r²SCAN gives Ti₄CuGa₅ (space group P4/m) a PDOS(EF) of titanium 3d orbitals per eV per atom of Ti of 1.10, a PDOS(EF) of copper 3d orbitals per eV per atom of Cu of 0.16, a PDOS(EF) of gallium 4s orbitals per eV per atom of Ga of 0.020 and a PDOS(EF) of gallium 4p orbitals per eV per atom of Ga of 0.18.
r²SCAN gives Ba₆Pt₂N (space group P2₁/c) a PDOS(EF) of barium 5d orbitals per eV per atom of Ba of 0.73, a PDOS(EF) of platinum 5d orbitals per eV per atom of Pt of 0.10 and a PDOS(EF) of nitrogen 2p orbitals per eV per atom of N of 0.27.
r²SCAN predicts that YCo₂As₂ (space group P4/nmm) has a PDOS(EF) of yttrium 4d orbitals per eV per atom of Y of 0.44, a PDOS(EF) of cobalt 3d orbitals per eV per atom of Co of 0.64, a PDOS(EF) of arsenic 4s orbitals per eV per atom of As of 0.024 and a PDOS(EF) of arsenic 4p orbitals per eV per atom of As of 0.20.
r2SCAN+rVV10 gives FeRuS2 (space group P-4m2) a PDOS(EF) of iron 3d orbitals per eV per atom of Fe of 0.11, a PDOS(EF) of ruthenium 4d orbitals per eV per atom of Ru of 0.12 and a PDOS(EF) of sulfur 3p orbitals per eV per atom of S of 0.036.
r²SCAN gives MgNiSi3 (space group Cmmm) a PDOS(EF) of nickel 3d orbitals per eV per atom of Ni of 0.24 and a PDOS(EF) of silicon 3p orbitals per eV per atom of Si of 0.22.
r²SCAN gives Rh₂InSi₂ (space group I4/mmm) a PDOS(EF) of rhodium 4d orbitals per eV per atom of Rh of 0.29, a PDOS(EF) of indium 5s orbitals per eV per atom of In of 0.047, a PDOS(EF) of indium 5p orbitals per eV per atom of In of 0.21 and a PDOS(EF) of silicon 3p orbitals per eV per atom of Si of 0.16.
r²SCAN predicts that CaCuGe (space group P6̄m2) has a PDOS(EF) of calcium 3d orbitals per eV per atom of Ca of 0.25, a PDOS(EF) of copper 3d orbitals per eV per atom of Cu of 0.12, a PDOS(EF) of germanium 4s orbitals per eV per atom of Ge of 0.016 and a PDOS(EF) of germanium 4p orbitals per eV per atom of Ge of 0.61.
r²SCAN predicts that W₄Mo₄Cr (space group Fmmm) has a PDOS(EF) of tungsten 5d orbitals per eV per atom of W of 0.34, a PDOS(EF) of molybdenum 4d orbitals per eV per atom of Mo of 0.41 and a PDOS(EF) of chromium 3d orbitals per eV per atom of Cr of 0.72.
r²SCAN predicts that Y2Ir2Ag (space group Immm) has a PDOS(EF) of yttrium 4d orbitals per eV per atom of Y of 0.37, a PDOS(EF) of iridium 5d orbitals per eV per atom of Ir of 0.49 and a PDOS(EF) of silver 4d orbitals per eV per atom of Ag of 0.10.
r²SCAN predicts that Mg3Pt3In (space group R-3m) has a PDOS(EF) of platinum 5d orbitals per eV per atom of Pt of 0.29, a PDOS(EF) of indium 5s orbitals per eV per atom of In of 0.12 and a PDOS(EF) of indium 5p orbitals per eV per atom of In of 0.41.
r²SCAN gives SrCaCuAu (space group Amm2) a PDOS(EF) of strontium 4d orbitals per eV per atom of Sr of 0.72, a PDOS(EF) of calcium 3d orbitals per eV per atom of Ca of 0.52, a PDOS(EF) of copper 3d orbitals per eV per atom of Cu of 0.059 and a PDOS(EF) of gold 5d orbitals per eV per atom of Au of 0.052.
r²SCAN gives ZnInGa₆ (space group Pmm2) a PDOS(EF) of zinc 3d orbitals per eV per atom of Zn of 0.012, a PDOS(EF) of indium 5s orbitals per eV per atom of In of 0.092, a PDOS(EF) of indium 5p orbitals per eV per atom of In of 0.24, a PDOS(EF) of gallium 4s orbitals per eV per atom of Ga of 0.083 and a PDOS(EF) of gallium 4p orbitals per eV per atom of Ga of 0.28.
r²SCAN gives MoZn₇ (space group Fm3̄m) a PDOS(EF) of molybdenum 4d orbitals per eV per atom of Mo of 0.99 and a PDOS(EF) of zinc 3d orbitals per eV per atom of Zn of 0.008.
r²SCAN predicts that VCr₂Mn (space group F4̄3m) has a PDOS(EF) of vanadium 3d orbitals per eV per atom of V of 0.092, a PDOS(EF) of chromium 3d orbitals per eV per atom of Cr of 0.12 and a PDOS(EF) of manganese 3d orbitals per eV per atom of Mn of 0.19.
r²SCAN gives HfIr₆Ga₅ (space group Immm) a PDOS(EF) of hafnium 5d orbitals per eV per atom of Hf of 0.23, a PDOS(EF) of iridium 5d orbitals per eV per atom of Ir of 0.30, a PDOS(EF) of gallium 4s orbitals per eV per atom of Ga of 0.035 and a PDOS(EF) of gallium 4p orbitals per eV per atom of Ga of 0.11.
r²SCAN gives Sr₂Ir₂Si (space group C2/c) a PDOS(EF) of strontium 4d orbitals per eV per atom of Sr of 0.20, a PDOS(EF) of iridium 5d orbitals per eV per atom of Ir of 0.27 and a PDOS(EF) of silicon 3p orbitals per eV per atom of Si of 0.26.
r²SCAN predicts that K₃LiHg₂F₉ (space group P3̄m1) has a PDOS(EF) of mercury 5d orbitals per eV per atom of Hg of 0.38 and a PDOS(EF) of fluorine 2p orbitals per eV per atom of F of 0.16.
r²SCAN predicts that Hf₃RhCu₂Al₃ (space group P6̄2m) has a PDOS(EF) of hafnium 5d orbitals per eV per atom of Hf of 0.97, a PDOS(EF) of rhodium 4d orbitals per eV per atom of Rh of 0.36, a PDOS(EF) of copper 3d orbitals per eV per atom of Cu of 0.18 and a PDOS(EF) of aluminum 3p orbitals per eV per atom of Al of 0.39.
r²SCAN gives MnNiSi (space group P2₁/m) a PDOS(EF) of manganese 3d orbitals per eV per atom of Mn of 0.33, a PDOS(EF) of nickel 3d orbitals per eV per atom of Ni of 0.19 and a PDOS(EF) of silicon 3p orbitals per eV per atom of Si of 0.15.
r²SCAN predicts that YPd₂O₄ (space group I4₁/a) has a PDOS(EF) of yttrium 4d orbitals per eV per atom of Y of 0.030, a PDOS(EF) of palladium 4d orbitals per eV per atom of Pd of 0.65 and a PDOS(EF) of oxygen 2p orbitals per eV per atom of O of 0.23.
r²SCAN gives HoFeSi (space group P4/nmm) a PDOS(EF) of holmium 5d orbitals per eV per atom of Ho of 0.48, a PDOS(EF) of iron 3d orbitals per eV per atom of Fe of 0.32 and a PDOS(EF) of silicon 3p orbitals per eV per atom of Si of 0.13.
r²SCAN predicts that MgCd₂RuO₆ (space group P2₁/c) has a PDOS(EF) of cadmium 4d orbitals per eV per atom of Cd of 0.034, a PDOS(EF) of ruthenium 4d orbitals per eV per atom of Ru of 1.23 and a PDOS(EF) of oxygen 2p orbitals per eV per atom of O of 0.38.
r²SCAN predicts that ScWRu₂ (space group P4/mmm) has a PDOS(EF) of scandium 3d orbitals per eV per atom of Sc of 0.12, a PDOS(EF) of tungsten 5d orbitals per eV per atom of W of 1.16 and a PDOS(EF) of ruthenium 4d orbitals per eV per atom of Ru of 0.72.
r²SCAN gives Ba5P (space group P4/mmm) a PDOS(EF) of barium 5d orbitals per eV per atom of Ba of 0.47 and a PDOS(EF) of phosphorus 3p orbitals per eV per atom of P of 0.042.